First-principles data

We ran r²SCAN on Ru2Ni3Cu2 (R-3m) and found that its DOS near E$_F$ (about ±0.4 eV) is 1.020 states/eV per atom, its degree of spin polarisation around E$_F$ is -40.54 % and its largest on-site spin moment is 0.826 μ_B.
We ran OFR2 on substitutional Na on the Ca site (Na$_\text{Ca}$) in hexagonal Ca1 In3 (P6$_3$/mmc, hexagonal) (1 in every 6 substituted) and found that its DOS near E$_F$ (about ±0.4 eV) is 0.504 states/eV per atom.
When SnGe3Si10 (R3m) is calculated with HSEsol, the DOS near E$_F$ (about ±0.4 eV) is 0.053 states/eV per atom.
We ran HSE06 on the neutral Ba vacancy (V$_\text{Ba}$) (site 1 of 3) in monoclinic Au2 Ba7 In2 (C2/m, monoclinic) (33 atoms/cell) (remark: doubtful: the average over energy may be far from the value at the Fermi level itself, and can even change the other way) and found that its DOS near E$_F$ (about ±0.4 eV) is 0.848 states/eV per atom.
When the neutral Pt vacancy (V$_\text{Pt}$) (site 2 of 2) in rhombohedral Ca4 Pt3 (R$\bar{3}$m, rhombohedral) (28 atoms/cell) is calculated with PBEsol, the DOS near E$_F$ (about ±0.4 eV) is 0.413 states/eV per atom.
When tetragonal C4 Nb2 Ta1 Ti1 (P4/mmm, tetragonal) is calculated with HSEsol, the DOS near E$_F$ (about ±0.4 eV) is 0.300 states/eV per atom.
When the neutral H interstitial (H$_\text{i}$) in rhombohedral C3 O1 Sc8 Se4 (R$\bar{3}$m, rhombohedral) (32 atoms/cell) is calculated with optB88-vdW, the DOS near E$_F$ (about ±0.4 eV) is 0.315 states/eV per atom.
We ran OFR2 on substitutional Ge on the Si site (Ge$_\text{Si}$) (site 4 of 5) in rhombohedral Ni4 Ru1 Si10 (R$\bar{3}$m, rhombohedral) (10% Ge doping) and found that its DOS near E$_F$ (about ±0.4 eV) is 0.279 states/eV per atom.
We ran r²SCAN on triclinic La1 O1 Sr1 (P$\bar{1}$, triclinic) and found that its DOS near E$_F$ (about ±0.4 eV) is 0.860 states/eV per atom.
When hexagonal Pt2 Sn1 U1 (P6$_3$/mmc, hexagonal) is calculated with optB86b-vdW+SOC, the DOS near E$_F$ (about ±0.4 eV) is 1.604 states/eV per atom, the largest on-site spin moment is 0.725 μ_B and the magnitude of the largest atomic orbital magnetic moment is 0.675 μ_B.
When substitutional Pb on the Ga site (Pb$_\text{Ga}$) (next to 12 Ga) in cubic Ga7 Hf1 (Fm$\bar{3}$m, cubic) (1 in every 28 substituted) is calculated with PBEsol, the DOS near E$_F$ (about ±0.4 eV) is 0.467 states/eV per atom.
We ran r²SCAN on the neutral C interstitial (C$_\text{i}$) in hexagonal B6 Hf1 Sc2 (P6/mmm, hexagonal) (27 atoms/cell) and found that its DOS near E$_F$ (about ±0.4 eV) is 0.200 states/eV per atom.